[ωB97X-D3(BJ)] gas-phase proton-transfer reaction B(CH3)3 + CH3SH → B(CH3)2(SCH3) + CH4: molar reaction entropy ΔrS at T = 298 K and p = 1 bar = -27.3 J/(mol K), vibrational zero-point term in ΔrH = 6.4 kJ/mol
[DD-r2SCAN] alpha-quartz SiO2 in No. 154, sulfur–hydrogen complex (S_{O}–H_{i}), ground-state structure at each charge state q (remark: not checked against measurements): trap level Et − Ev (+1/-1) = 6.75 eV, pressure coefficient of the (+1/-1) transition level relative to the valence band maximum = 61 meV/GPa, linear pressure coefficient of E_CBM − ε(+1/-1) = 68 meV/GPa